Computed values

DFT (PBEsol) gives (Sc, Ta) co-doped SrTiO3 perovskite (1 Sc and 1 Ta on Ti sites per 8 f.u.) (stress-free P1 cell, most stable ordering found, pseudocubic frame with a ≤ b ≤ c) (remark: not checked against measurements; functionals give different space groups; the cell is polar, so this may be a frozen ferroelectric's response; omits the quantum motion that keeps real SrTiO3 non-polar; includes local shifts around the defects) an ionic polarization from formal charges of 12.8 μC/cm².
r2SCAN+rVV10 gives Y/V co-substituted anatase TiO2 with 1 Y and 1 V on the Ti sublattice per 8 f.u. (lowest-energy configuration found, zero stress, space group Cm, ideal anatase axes with a ≤ b) (remark: not checked against measurements; functionals give different space groups; the cell is polar, so this may be a frozen ferroelectric's response; includes local shifts around the defects) an ionic polarization from formal charges of 7.5 μC/cm².
DFT-LDA predicts that TiO2 in the rutile structure with Al on 2 of the Ti sites and 1 O site left vacant in 16 formula units (lowest-energy configuration found, (101) film coherently strained to MoO2, space group P1, ideal rutile axes) (remark: not checked against measurements; the rutile cell can't hold a distortion that may lower it; for one orientation of the dopants; the cell is polar, so this may be a frozen ferroelectric's response; undoped rutile TiO2 comes out much too soft; includes local shifts around the defects) has an ionic polarization from formal charges of 9.0 μC/cm².
r2SCAN+rVV10 predicts that Zr-substituted perovskite SrTiO3 (1 Zr on Ti sites per 4 formula units) ((001)-oriented film under +1% biaxial strain, space group P1, pseudocubic setting with a ≤ b) (remark: not checked against measurements; for one orientation of the dopants; the cell is polar, so this may be a frozen ferroelectric's response; omits the quantum motion that keeps real SrTiO3 non-polar; includes local shifts around the defects) has an ionic polarization from formal charges of 17.8 μC/cm².
DFT (PBEsol) predicts that TiO2 in the rutile structure with Al on 2 of the Ti sites and 1 O site left vacant in 16 formula units (lowest-energy config. found, (110) film, ε_biaxial = +2%, SG Cm, ideal rutile axes a ≤ b) (remark: not checked against measurements; the rutile cell can't hold a distortion that may lower it; for one orientation of the dopants; the cell is polar, so this may be a frozen ferroelectric's response; undoped rutile TiO2 comes out much too soft; includes local shifts around the defects) has an ionic polarization from formal charges of 15.4 μC/cm².